Computed values

HfNi2Si3 (space group C2/m), neutral C interstitial, 48-atom cell
functional: GGA-PBEsol
density of states N(E) averaged over approximately E<sub>F</sub> ± 0.4 eV: 0.339 states/eV per atom

Ti-Nb-Mn compound Ti<sub>3</sub>NbMn<sub>4</sub> (space group Pmmm)
functional: r2SCAN meta-GGA
remark: doubtful: the average over energy may be far from the value at the Fermi level itself, and can even change the other way
density of states N(E) averaged over approximately E<sub>F</sub> ± 0.4 eV: 1.015 states/eV per atom